Calculated properties

| Crystal | System | Theory | Remark | Result |
|---|---|---|---|---|
| orthorhombic Hf0.5Zr0.5O2 between TiN(111) electrodes with 5.6 more O per nm² | Ti atom (bonded to 3 N at 1.99 to 2.08 Å, 2 O at 2.17 to 2.27 Å and 1 Cl at 2.45 Å; bonded to the added Cl; in the electrode's outer plane that the polarization points towards) at interstitial Cl (1.5 Å into the orthorhombic Hf0.5Zr0.5O2 from the electrode's outer plane that the polarization points towards) in a stack | LAK ΔSCF on r2SCAN geometries | atoms' shifts narrowly missed their lab check; one small model of the interface; the oxide has a head-to-head domain wall; includes a wider rearrangement of the stack; atoms move off their sites | core-level Ti 2p binding-energy shift (relative to the same atom without the defect) -0.34 eV |
| 4H-silicon carbide | complex formed by C-site Cl and Si-site Ti, 4H polytype, charge +3, on the C site with 4 Si at 1.89 Å and the Si site with 4 C at 1.88 to 1.89 Å, atom: Ti with 4 C at 1.96 to 2.18 Å, 1 Cl at 2.53 Å and 3 Si at 2.59 Å, part of the defect | r2SCAN ΔSCF | such values missed their lab check, which had only other elements | core-level Ti 2p binding-energy shift (relative to Ti on Si's site at charge 0) 1.00 eV; initial-state part of the Ti 2p shift (relative to Ti on Si's site at charge 0) 1.06 eV; final-state (screening) part of the Ti 2p shift (relative to Ti on Si's site at charge 0) -0.06 eV |